According to r²SCAN ΔSCF, a Ga atom (neighbours O at 1.80, 1.81, 1.85, 2.14 and 2.23 Å; nearest metal Ga at 3.05 Å; 2.61 Å from the defect) at interstitial H (charge +1; as a hydroxyl; nearest metals Ga at 2.3 Å, Ga at 2.6 Å, In at 2.8 Å, In at 3.1 Å and In at 3.1 Å) in amorphous phase of InGaZnO₄ (3 K/ps quench) (remark: not checked against measurements; a learned potential made the glass; without the cell's charged background, about 0.2 eV higher per unit of positive charge) has an EB(Ga 2p) − ⟨EB(Ga 2p, defect-free film)⟩ of -0.27 eV.